rutile SnO₂, Ca on the Sn site, 1E20 defects/cc, defect charge -2, free-carrier scattering off
functional: r2SCAN + T-matrix and Boltzmann transport
remark: this method missed its lab check on dopants that give free carriers; the defect's scattering is probably a little low
lattice thermal conductivity at 300 K (perpendicular to c): 33.5 W/(m K)
lattice thermal conductivity at 300 K (along c): 46.0 W/(m K)

zinc-blende Ge₀.₅Si₀.₅, Mg on the Ge site, ordered structure, neutral charge state, 2 unpaired electrons, defect concentration 1×10²⁰ cm⁻³
functional: r2SCAN + T-matrix and Boltzmann transport
remark: this method missed its lab check; leaves out scattering by the defect's spin or reorientation; the change in the bonds probably reaches beyond the atoms calculated; rough, as its electronic state depends on the k-points; the real, disordered material conducts heat much less well; sensitive to a small gap between the defect's levels
lattice thermal conductivity at 300 K (free paths limited by boundaries to 20 nm): 7.49 W/(m K)
lattice thermal conductivity at 300 K (free paths limited by boundaries to 100 nm): 14.7 W/(m K)
lattice thermal conductivity at 300 K (free paths limited by boundaries to 1000 nm): 25.4 W/(m K)

4H-SiC, W on the C site, 4H polytype, C(h) site, neutral, W relaxed off-site into an interstitial-vacancy-like configuration, defect concentration 1×10²⁰ cm⁻³, directionally averaged
functional: r2SCAN + T-matrix and Boltzmann transport
remark: this method missed its lab check
lattice thermal conductivity at 300 K (with only the defect's mass change): 134 W/(m K)
lattice thermal conductivity at 300 K (with only the defect's force-constant change): 210 W/(m K)

cubic MgO (Fm-3m), Nb on the Mg site, neutral charge state, spin magnetic moment 3 μ_B
functional: HSE06 (partly with r2SCAN force constants) + T-matrix and Boltzmann transport
remark: the same calculation in r2SCAN missed its lab check; leaves out scattering by the defect's spin or reorientation
lattice thermal conductivity at 300 K (1e17 defects/cm³): 54.8 W/(m K)
lattice thermal conductivity at 300 K (1e18 defects/cm³): 54.6 W/(m K)
lattice thermal conductivity at 300 K (1e19 defects/cm³): 52.4 W/(m K)
lattice thermal conductivity at 300 K (1e20 defects/cm³): 41.2 W/(m K)
lattice thermal conductivity at 300 K (1e21 defects/cm³): 20.2 W/(m K)

zinc-blende GaAs, F on the As site, charge state 0, optimized geometry with off-center F, similar to an interstitial-vacancy complex
functional: r2SCAN + T-matrix and Boltzmann transport
remark: this method missed its lab check
lattice thermal conductivity at 300 K (1e17 defects/cm³): 42.5 W/(m K)
lattice thermal conductivity at 300 K (1e18 defects/cm³): 41.8 W/(m K)
lattice thermal conductivity at 300 K (1e19 defects/cm³): 36.3 W/(m K)
lattice thermal conductivity at 300 K (1e20 defects/cm³): 19.6 W/(m K)
lattice thermal conductivity at 300 K (1e21 defects/cm³): 7.08 W/(m K)

cubic BN (F-43m), Ru on the B site, 1E20 defects/cc, defect charge +1, free-carrier scattering off
functional: PBEsol (partly with r2SCAN force constants) + T-matrix and Boltzmann transport
remark: the same calculation in r2SCAN missed its lab check on dopants that give free carriers; from a small supercell, whose images affect the defect strongly
lattice thermal conductivity at 300 K (with only the defect's mass change): 343 W/(m K)

alpha-Al₂O₃, As interstitial defect, +3 charge state, 1 × 10²⁰ defects per cm³, excluding scattering by free carriers, isotropic average
functional: PBEsol (partly with r2SCAN force constants) + T-matrix and Boltzmann transport
remark: the same calculation in r2SCAN missed its lab check on dopants that give free carriers; the defect's scattering is probably a little low
lattice thermal conductivity at 300 K (with only the defect's force-constant change, as if it had no mass): 26.4 W/(m K)

β-Si₃N₄ (P6₃/m), H on the N site, N(2c) site on the C_3 axis, q = 0, H off-center after relaxation, n_def = 1×10²⁰ cm⁻³
functional: HSE06 (partly with r2SCAN force constants) + T-matrix and Boltzmann transport
remark: the same calculation in r2SCAN missed its lab check; this method makes the pure crystal's conductivity far too high; rough, as an atom is too loosely held to be harmonic
lattice thermal conductivity at 300 K (perpendicular to c): 59.3 W/(m K)
lattice thermal conductivity at 300 K (along c): 119 W/(m K)

C (Fd-3m), Gd on C's site, charge -1, no free-carrier scattering
functional: PBEsol (partly with r2SCAN force constants) + T-matrix and Boltzmann transport
remark: the same calculation in r2SCAN missed its lab check on dopants that give free carriers; from a small supercell, whose images affect the defect strongly
lattice thermal conductivity at 300 K (1e17 defects/cm³): 2210 W/(m K)
lattice thermal conductivity at 300 K (1e18 defects/cm³): 2000 W/(m K)
lattice thermal conductivity at 300 K (1e19 defects/cm³): 1300 W/(m K)
lattice thermal conductivity at 300 K (1e20 defects/cm³): 352 W/(m K)
lattice thermal conductivity at 300 K (1e21 defects/cm³): 59.2 W/(m K)

zinc-blende BP (F-43m), Al on B's site, neutral, 1e20 defects/cm³
functional: PBEsol (partly with r2SCAN force constants) + T-matrix and Boltzmann transport
remark: the same calculation in r2SCAN missed its lab check
lattice thermal conductivity at 300 K (free paths limited by boundaries to 20 nm): 26.3 W/(m K)
lattice thermal conductivity at 300 K (free paths limited by boundaries to 100 nm): 59.4 W/(m K)
lattice thermal conductivity at 300 K (free paths limited by boundaries to 1000 nm): 116 W/(m K)

wurtzite GaN, Si on the N site, -1 charge state, 1 × 10²⁰ defects per cm³, excluding scattering by free carriers, isotropic average
functional: r2SCAN + T-matrix and Boltzmann transport
remark: this method missed its lab check on dopants that give free carriers; the change in the bonds probably reaches beyond the atoms calculated
lattice thermal conductivity at 300 K (with only the defect's mass change): 234 W/(m K)

bixbyite In2O3 (Ia-3), H on O's site, charge +1, no free-carrier scattering, 1e20 defects/cm³
functional: PBEsol (partly with r2SCAN force constants) + T-matrix and Boltzmann transport
remark: the same calculation in r2SCAN missed its lab check on dopants that give free carriers; the defect's scattering is probably a little low; rough, as an atom is too loosely held to be harmonic
lattice thermal conductivity at 300 K (with only the defect's force-constant change): 9.58 W/(m K)

wurtzite AlN (P6₃mc), Mg on the Al site, direction-averaged, defect charge -1, carrier-phonon scattering not included
functional: HSE06 (partly with r2SCAN force constants) + T-matrix and Boltzmann transport
remark: the same calculation in r2SCAN missed its lab check on dopants that give free carriers; the defect's scattering is probably a little low
lattice thermal conductivity at 300 K (1e17 defects/cm³): 340 W/(m K)
lattice thermal conductivity at 300 K (1e18 defects/cm³): 339 W/(m K)
lattice thermal conductivity at 300 K (1e19 defects/cm³): 331 W/(m K)
lattice thermal conductivity at 300 K (1e20 defects/cm³): 275 W/(m K)
lattice thermal conductivity at 300 K (1e21 defects/cm³): 147 W/(m K)

monoclinic HfO₂, Sc on the Hf site, -1 charge state, 1 × 10²⁰ defects per cm³, excluding scattering by free carriers, isotropic average
functional: r2SCAN + T-matrix and Boltzmann transport
remark: this method missed its lab check on dopants that give free carriers; the host's anharmonic force constants fit less well than usual
lattice thermal conductivity at 300 K (with only the defect's mass change): 12.3 W/(m K)

rutile GeO2 (P42/mnm), vacancy on Ge's site, charge -4, no free-carrier scattering, 1e20 defects/cm³
functional: PBEsol (partly with r2SCAN force constants) + T-matrix and Boltzmann transport
remark: the same calculation in r2SCAN missed its lab check on dopants that give free carriers; the defect's scattering is probably a little low; the change in the bonds probably reaches beyond the atoms calculated; a lower structure may have been missed; this charge state may not be the stable one
lattice thermal conductivity at 300 K (perpendicular to c): 24.4 W/(m K)
lattice thermal conductivity at 300 K (along c): 37.4 W/(m K)

wurtzite ZnO (P6₃mc), Er on the Zn site, direction-averaged, defect charge +1, carrier-phonon scattering not included
functional: PBEsol (partly with r2SCAN force constants) + T-matrix and Boltzmann transport
remark: the same calculation in r2SCAN missed its lab check on dopants that give free carriers; the defect's scattering is probably a little low
lattice thermal conductivity at 300 K (1e17 defects/cm³): 46.3 W/(m K)
lattice thermal conductivity at 300 K (1e18 defects/cm³): 45.4 W/(m K)
lattice thermal conductivity at 300 K (1e19 defects/cm³): 40.4 W/(m K)
lattice thermal conductivity at 300 K (1e20 defects/cm³): 26.2 W/(m K)
lattice thermal conductivity at 300 K (1e21 defects/cm³): 10.2 W/(m K)

cubic InAs (F-43m), Sc on the In site, neutral, defect concentration 1 × 10²⁰ cm⁻³
functional: PBEsol (partly with r2SCAN force constants) + T-matrix and Boltzmann transport
remark: the same calculation in r2SCAN missed its lab check; the host's gap nearly or wholly closes in this functional
lattice thermal conductivity at 300 K (free paths limited by boundaries to 20 nm): 2.60 W/(m K)
lattice thermal conductivity at 300 K (free paths limited by boundaries to 100 nm): 4.76 W/(m K)
lattice thermal conductivity at 300 K (free paths limited by boundaries to 1000 nm): 8.13 W/(m K)

ZnInGaO4 (R3m), As on In's site, ordered model, neutral, 1e20 defects/cm³, averaged over directions
functional: PBEsol (partly with r2SCAN force constants) + T-matrix and Boltzmann transport
remark: the same calculation in r2SCAN missed its lab check; the real, disordered material conducts heat much less well
lattice thermal conductivity at 300 K (with only the defect's mass change): 22.7 W/(m K)
lattice thermal conductivity at 300 K (with only the defect's force-constant change): 19.3 W/(m K)

wurtzite BeO (P63mc), Li on Be's site, charge -1, no free-carrier scattering, 1e20 defects/cm³
functional: r2SCAN + T-matrix and Boltzmann transport
remark: this method missed its lab check on dopants that give free carriers; the defect's scattering is probably a little low
lattice thermal conductivity at 300 K (perpendicular to c): 232 W/(m K)
lattice thermal conductivity at 300 K (along c): 237 W/(m K)

B3 AlSb, O on the Sb site, q = -1, O relaxed off-site, no electron–phonon scattering, defect density 1e20 cm⁻³
functional: PBEsol (partly with r2SCAN force constants) + T-matrix and Boltzmann transport
remark: the same calculation in r2SCAN missed its lab check on dopants that give free carriers
lattice thermal conductivity at 300 K (with only the defect's mass change): 26.7 W/(m K)

monoclinic ZrO₂ (P2₁/c), H interstitial defect, +1 charge state, 1 × 10²⁰ defects per cm³, excluding scattering by free carriers, isotropic average
functional: HSE06 (partly with r2SCAN force constants) + T-matrix and Boltzmann transport
remark: the same calculation in r2SCAN missed its lab check on dopants that give free carriers; the defect's scattering is probably a little low; the host's anharmonic force constants fit less well than usual
lattice thermal conductivity at 300 K (with only the defect's force-constant change, as if it had no mass): 10.7 W/(m K)

zinc-blende GaP (F-43m), C on P's site, charge -1, no free-carrier scattering
functional: PBEsol (partly with r2SCAN force constants) + T-matrix and Boltzmann transport
remark: the same calculation in r2SCAN missed its lab check on dopants that give free carriers; the defect's scattering is probably a little low
lattice thermal conductivity at 300 K (1e17 defects/cm³): 96.9 W/(m K)
lattice thermal conductivity at 300 K (1e18 defects/cm³): 96.5 W/(m K)
lattice thermal conductivity at 300 K (1e19 defects/cm³): 92.7 W/(m K)
lattice thermal conductivity at 300 K (1e20 defects/cm³): 70.8 W/(m K)
lattice thermal conductivity at 300 K (1e21 defects/cm³): 34.7 W/(m K)

zinc-blende InP (F-43m), I on P's site, charge +2, no free-carrier scattering
functional: HSE06 (partly with r2SCAN force constants) + T-matrix and Boltzmann transport
remark: the same calculation in r2SCAN missed its lab check on dopants that give free carriers; the defect's scattering is probably a little low
lattice thermal conductivity at 300 K (1e17 defects/cm³): 70.6 W/(m K)
lattice thermal conductivity at 300 K (1e18 defects/cm³): 62.9 W/(m K)
lattice thermal conductivity at 300 K (1e19 defects/cm³): 40.9 W/(m K)
lattice thermal conductivity at 300 K (1e20 defects/cm³): 19.9 W/(m K)
lattice thermal conductivity at 300 K (1e21 defects/cm³): 8.68 W/(m K)

alpha-Ga₂O₃ (R-3c), Sb on the Ga site, +2 charge state, 1 × 10²⁰ defects per cm³, excluding scattering by free carriers, isotropic average
functional: HSE06 (partly with r2SCAN force constants) + T-matrix and Boltzmann transport
remark: the same calculation in r2SCAN missed its lab check on dopants that give free carriers; the defect's scattering is probably a little low
lattice thermal conductivity at 300 K (free paths limited by boundaries to 20 nm): 5.38 W/(m K)
lattice thermal conductivity at 300 K (free paths limited by boundaries to 100 nm): 8.09 W/(m K)
lattice thermal conductivity at 300 K (free paths limited by boundaries to 1000 nm): 11.7 W/(m K)